Simulation summary

- ScZrSnN (P-6m2), using the ScTiSnN cell parameters: r²SCAN resistivity from phonons at 300 K (in the basal plane) 12.82 μΩ cm, resistivity from phonons at 300 K (along c) 115.3 μΩ cm, electron-phonon coupling constant λ 0.266, electrons' mean free path at 300 K 11.64 nm